Simulation summary

| crystal | space group | system | functional | heat of formation [eV atom⁻¹] |
|---|---|---|---|---|
| V3MoO6 | R3 | - | r²SCAN+U | -2.35 |
| Si₃₄W₉ | C2/m | spin-unpolarized | r2SCAN | 0.07 |